First-principles data

| crystal | case | method | remark | log10 of the uptake rate ratio, TiN(100) versus Si3N4, 250 °C | log10 of the uptake rate ratio, TiN(100) versus Si3N4, 350 °C |
|---|---|---|---|---|---|
| bare TiN(100) versus amorphous Si3N4 with 4.3 NH2 and 4.3 NH per nm² | initial uptake of bis(ethylcyclopentadienyl)ruthenium after the inhibitor 1,3-dimethylimidazol-2-ylidene (100 Pa; a full layer wherever it stays), precursor at 10 Pa | transition-state theory on optB88-vdW//r2SCAN+rVV10 (no better than guessing on published processes) | r2SCAN+rVV10 missed its lab check on sticking probabilities; first steps on ideal surfaces, not a film's selectivity; one patch of a glass that a learned potential made; the slab has a lower form; this approach missed its lab check on selectivity; uptake on Si3N4 is rough; uptake on TiN(100) is rough | 2.4 | 2.1 |